Simulation summary

Task: estimate the PET-OMat-S (machine-learned potential) result for RhAu3 (space group Pm-3m).
Answer: E_f 0.1 eV per atom

Q: What does DFT-LDA give for ZnScGaSe3Te (space group P1)?
A: The E_f is -0.8 eV per atom.